crystal, system, theory, remark, isotropic ⁶⁷Zn hyperfine coupling constant [MHz], smallest-magnitude principal value of the ⁶⁷Zn hyperfine tensor [MHz], ⁶⁷Zn hyperfine principal value (intermediate in magnitude) [MHz], zinc-67 principal hyperfine parameter A of largest magnitude [MHz]
non-crystalline InGaZnO4, "Zn atom (neighbours O at 1.86, 1.94 and 2.02 Å; nearest metal Zn at 2.84 Å; 2.21 Å from the defect) at an O vacancy with one H 3.5 Å away (charge 0; as H on metal; the missing O was bonded to 1 In, 1 Ga and 2 Zn; the metals nearest to the vacant site are Zn at 1.6 Å, Ga at 2.1 Å, Zn at 2.2 Å, Zn at 2.2 Å and Zn at 3.6 Å)", HSE06 on r2SCAN geometries, not checked against measurements; a learned potential made the glass; the isotropic part lacks core polarization; this form is never the stable one in HSE06, 68.8, 62.4, 63.7, 80.3
amorphous ternary oxide containing gallium and zinc in a mole ratio of 1 to 5, "Zn atom (neighbours O at 1.97, 2.00 and 2.04 Å; H at 1.67 Å; nearest metal Zn at 2.83 Å; 1.67 Å from the defect) at an O vacancy holding one H (charge 0; as H on metal; the missing O was bonded to 1 Ga and 2 Zn; nearest metals Ga at 1.8 Å, Zn at 1.9 Å, Zn at 1.9 Å, Zn at 3.2 Å and Zn at 3.3 Å)", r2SCAN, not checked against measurements; a learned potential made the glass; it may ionize in a larger cell; the isotropic part lacks core polarization; this form is never the stable one in HSE06, -12.3, -8.7, -13.4, -14.9